## ordered Sr₀.₇₅Ca₀.₂₅O (Pm3̄m), lithium interstitial
a hydrogen-like model (on r²SCAN's band mass) results
remark: a hydrogen-like estimate
donor energy level below the bottom of the conduction band: 0.01 eV
distance of the deepest charge transition level from the closer band edge: 0.01 eV

## MgRu₂Si (Fm3̄m)
r2SCAN results
computed E_gap: 0.00 eV